| crystal | symmetry | method | result |
|---|---|---|---|
| Li$_{3}$GaSiO$_{5}$ | Pna2$_{1}$ | r²SCAN | elastic tensor component C$_{11}$ 163 GPa; elastic tensor component C$_{12}$ 60.9 GPa; elastic tensor component C$_{13}$ 52.6 GPa; elastic tensor component C$_{22}$ 142 GPa; elastic tensor component C$_{23}$ 50.3 GPa; elastic tensor component C$_{33}$ 170 GPa |
| LaRuRh$_{2}$Ga$_{4}$ | R-3m | r²SCAN | σ$_{abs}$/V for a small spherical nanoparticle in water at λ = 400–700 nm 17 μm²/μm³; σ$_{abs}$/V for a small spherical nanoparticle in water at λ = 700–1350 nm 5.9 μm²/μm³ |
| La$_{3}$NiBi | Pnma | r2SCAN+rVV10 | La-5d N(E$_{F}$) per eV per La atom 0.32; La-4f N(E$_{F}$) per eV per La atom 0.034; Ni-3d N(E$_{F}$) per eV per Ni atom 0.090; Bi-6s N(E$_{F}$) per eV per Bi atom 0.007; Bi-6p N(E$_{F}$) per eV per Bi atom 0.087 |
| TaMnB$_{4}$ | P6/mmm | r²SCAN | G-modulus 167 GPa; E 393 GPa; Poisson coefficient 0.17; ρ 9.02 g/cm^3; B 176 GPa; universal anisotropy index (5G_V/G$_{R}$ + K$_{V}$/K$_{R}$ − 6) 1.2 |
| terbium palladium silicide TbPd2Si | Pnma | r²SCAN | imaginary part of the interband dielectric function at 0.5 eV 50; imaginary part of the interband dielectric function at 0.75 eV 35; imaginary part of the interband dielectric function at 1 eV 28; imaginary part of the interband dielectric function at 1.25 eV 27; imaginary part of the interband dielectric function at 1.5 eV 26; imaginary part of the interband dielectric function at 2 eV 22 |
| Ca$_{2}$RhCu$_{3}$Ga$_{4}$ | P-4m2 | r²SCAN | Drude plasma energy ħΩ_p 4.88 eV; √⟨v_F²⟩ 6.47 ×10⁵ m/s; ρ·λ 14.5 ×10⁻¹⁶ Ω m²; min. plasma freq. 2.82 eV; largest principal plasma frequency 5.64 eV; electrical resistivity times electron mean free path (ρ·λ) for transport along the best axis 10.9 ×10⁻¹⁶ Ω m² |
| YAl$_{2}$Si$_{2}$ | P-3m1 | r²SCAN | principal EFG component V$_{zz}$ at the Si site -0.51 ×10²¹ V/m²; silicon electric field gradient (EFG) asymmetry parameter 0.00 |
| BaUSi$_{2}$O$_{8}$ | Cmcm | r²SCAN | principal EFG component V$_{zz}$ at the Si site 1.47 ×10²¹ V/m²; silicon electric field gradient (EFG) asymmetry parameter 0.44 |